Calculated properties

crystal  system  functional  remark  work function [eV]
cadmium copper oxide (CdCu3O4)  atomically thin sheet  DFT-PBEsol  doubtful  5.1
lutetium lanthanum telluride (LuLaTe6)  atomically thin sheet, under an in-plane biaxial strain of -1.5%  DFT-PBEsol  doubtful  4.9
IrMoO4  sheet  DFT (LDA)  -  6.7
VHfS2Se2  atomically thin sheet, uniaxial strain εxx = -1%, x ∥ shortest lattice vector  DFT-PBE  doubtful  5.4
Sn4S5Te2Se  atomically thin sheet, under an in-plane biaxial strain of +0.5%  DFT-PBE  -  5.1
VGe2As  atomically thin sheet, under an in-plane biaxial strain of +0.5%  r²SCAN+rVV10  doubtful  4.6
PdTaNbS6  sheet  DFT-PBE  -  5.6
VSnSe3S  sheet, -1.6% biaxial strain in its plane  RPBE  doubtful  5.3
molybdenum rhenium sulfide (MoReS4)  atomically thin sheet, under an in-plane biaxial strain of +0.75%  DFT-PBE  -  4.4
VCl3  sheet  DFT-PBEsol  -  5.7
ZrSnSSe3  atomically thin sheet  vdW-DF-C09  -  5.9
SnTiSe3Te  atomically thin sheet  WC  doubtful  5.2
titanium diselenide (TiSe2)  atomically thin sheet, using the TaSe2 cell parameters  DFT-r2SCAN  doubtful  5.4
LaI2  sheet, +3.2% biaxial strain in its plane  PBE+D3  -  3.9
hafnium vanadium selenide (Hf2VSe6)  atomically thin sheet  DFT-PBE  -  5.5
ZrHfSe2Te2  atomically thin sheet  WC  -  4.9
HfTiSe2Te2  atomically thin sheet, uniaxial strain εxx = +1%, x ∥ shortest lattice vector  DFT-PBE  doubtful  4.8
HfSnSe2Te2  atomically thin sheet, under an in-plane biaxial strain of +2.4%  DFT-PBEsol  -  5.8
TiMoS2Se2  atomically thin sheet  DFT-r2SCAN  doubtful  5.6
FeS  sheet  HSEsol  doubtful: this k-mesh is coarse for a metal  5.2
HfPtS2Te2  atomically thin sheet, +1.5% uniaxial strain along the shortest lattice vector, other dimensions fixed  DFT-PBEsol  -  4.7
tantalum platinum sulfide (TaPtS4)  atomically thin sheet, under an in-plane biaxial strain of +3%  RPBE+SOC  -  5.2
HfZrSn2Se8  sheet, -2.4% uniaxial strain along a shortest lattice vector  DFT (LDA)  -  5.9
V3S2Se4  sheet, on the lattice of Sn3S2Se4  DFT (LDA)  doubtful  5.5
WReS2Se2  atomically thin sheet  rSCAN  doubtful  4.7
carbon (C)  atomically thin sheet, ΔL/L0 = +4% along the in-plane direction orthogonal to a shortest lattice vector, other dimensions clamped  AM05  doubtful  4.4
Re2SSe3  sheet  HSEsol  doubtful: this k-mesh is coarse for a metal  4.4
GeSSe  atomically thin sheet  DFT-PBEsol  doubtful  5.9
tantalum molybdenum oxide (TaMoO4)  atomically thin sheet, under an in-plane biaxial strain of +0.75%  DFT-r2SCAN  -  7.5
Sn2GeTe4Se2  sheet  DFT-r2SCAN  -  5.4
cobalt(II) telluride (CoTe)  atomically thin sheet  DFT-PBEsol  -  4.1
indium niobium sulfide (InNbS3)  atomically thin sheet, under an in-plane biaxial strain of +1.5%  DFT-PBE  doubtful  4.2